First-principles data

Task: estimate the r2SCAN result for Ba4SrSn3O12 (Im-3m).
Answer: CIE 1976 lightness 30, a* 0.00, CIELAB yellow-blue coordinate b* -8 and chroma C* 8

Task: estimate the r2SCAN result for YMgPt2 (P4/mmm).
Answer: CIE 1976 lightness 85, a* 0.00, CIELAB yellow-blue coordinate b* 10 and chroma C* 10

Q: What does r2SCAN+rVV10 give for LaSc5Sb6 (C2/m)?
A: The CIE 1976 lightness is 72, the a* is 0.00, the CIELAB yellow-blue coordinate b* is 0.00 and the chroma C* is 0.00.

Task: estimate the r2SCAN result for Ti2Ni2PdPtAl2 (P-4m2).
Answer: CIE 1976 lightness 74, a* -2, CIELAB yellow-blue coordinate b* -2 and chroma C* 2

Task: estimate the r2SCAN+rVV10 result for FeRuS2 (P-4m2).
Answer: CIE 1976 lightness 74, a* -3, CIELAB yellow-blue coordinate b* 4 and chroma C* 5

Q: What does r2SCAN give for Mg2Zn2In3 (Cmmm)?
A: The CIE 1976 lightness is 93, the a* is -1, the CIELAB yellow-blue coordinate b* is 0.00 and the chroma C* is 1.

Task: estimate the r2SCAN result for MgRh6In5 (Cmmm).
Answer: CIE 1976 lightness 77, a* -1, CIELAB yellow-blue coordinate b* 5 and chroma C* 5

Q: What does r2SCAN give for La2Rh5InB2 (P4/mbm)?
A: The CIE 1976 lightness is 72, the a* is 1, the CIELAB yellow-blue coordinate b* is 0.00 and the chroma C* is 1.